Computed values

orthorhombic CoCr3 [Cmcm]; r2SCAN meta-GGA (remark: doubtful); magnetization M: 0.77 μB/atom
orthorhombic Sc2YN3 [Pmmn]; r2SCAN meta-GGA; unit-cell edge length a: 3.265 angstrom; cell parameter along the b axis: 4.663 angstrom; c-axis length: 9.844 angstrom